First-principles data

We ran RPBE on Bi diffusion along the Σ5(210)[001] STGB in fcc Ir (remark: the same calculation in r2SCAN missed its lab check) and found that its relative energy of substitutional Bi, referenced to the most stable Bi state there is 0.45 eV, its energy difference between the substitutional Bi–vacancy pair on Ir sites and the most stable state of Bi there is 0.00 eV and its ΔE of the Bi interstitial or interstitialcy vs. the most stable Bi configuration there is 2.05 eV.